Calculated properties

| Crystal | System | Functional | Remark | Specific resistance added to the clean boundary's [fΩ m²] | Specific resistance [fΩ m²] | Mean electron reflection probability (incident from the (-2 -13 5) grain) [%] | Mean electron reflection probability (incident from the (-3 -3 2) grain) [%] | Landauer conductance per area [×10¹⁵ S/m²] |
|---|---|---|---|---|---|---|---|---|
| interstitial C at the asymmetric 33.6° grain boundary (-2 -13 5)/(-3 -3 2) (Σ33) in bcc Mo | site ranked 2 of 76 from the most stable by a learned potential, 0.72 solute atoms per nm² | r²SCAN + Landauer transport | this method missed its lab check on pure metals' clean boundaries | 0.030 | 0.868 | 51.7 | 51.0 | 0.5911 |